First-principles data

- interstitial H in non-crystalline InGaZnO4, model 1 (168 atoms/cell), Fermi level at EC, reservoir ½H2: DD-PBE0 (remark: a learned potential made the glass; not checked against measurements) min. E_f over sites (charge state +1) -0.70 eV, energy of formation at the most favourable site (charge -1, only the hydride included at -1) 0.12 eV